Formula & Space group & Functional & Result \\
\hline
Sc$_{2}$O$_{2}$Se & P$\bar{3}$m1 & PET-MAD-S 1.6 (machine-learned potential) & Hill shear modulus 71.71 GPa; Young's modulus E in the Hill approximation 182.1 GPa; stiffness matrix element C11 210.3 GPa; stiffness matrix element C12 93.13 GPa; stiffness matrix element C13 82.50 GPa; stiffness matrix element C33 249.6 GPa \\
Rb$_{4}$PdPtSe$_{4}$ & C2/m & SevenNet-l3i5 (machine-learned potential) & Hill shear modulus 10.94 GPa; Young's modulus E in the Hill approximation 28.69 GPa; maximum zone-centre phonon frequency ω$_{max}$ of the modelled cell 206.6 cm⁻¹; alloy formation enthalpy from the Immm parent compounds Rb$_{2}$PdSe$_{2}$ and Rb$_{2}$PtSe$_{2}$ 1.929 meV/atom; Hill-averaged Poisson ratio 0.312; isotropic aggregate V$_{P}$ 2.773 km/s \\
LiBaGaSb$_{2}$ & I$\bar{4}$m2 & DFT-PBEsol & Hill shear modulus 17.82 GPa; Young's modulus E in the Hill approximation 46.51 GPa; stiffness matrix element C11 73.65 GPa; stiffness matrix element C12 15.36 GPa; stiffness matrix element C13 31.06 GPa; stiffness matrix element C33 56.24 GPa \\
Mg5ZnTeS2Se3 & P1 & PET-OMat-S+D3(BJ) (machine-learned potential) & Hill shear modulus 16.43 GPa; Young's modulus E in the Hill approximation 44.54 GPa; maximum zone-centre phonon frequency ω$_{max}$ of the modelled cell 339.6 cm⁻¹; alloy formation enthalpy from the R3 parent compounds Mg$_{5}$ZnS$_{3}$Se$_{3}$ and Mg$_{5}$ZnTe$_{3}$Se$_{3}$ -1.285 meV/atom; Hill-averaged Poisson ratio 0.355; isotropic aggregate V$_{P}$ 4.637 km/s \\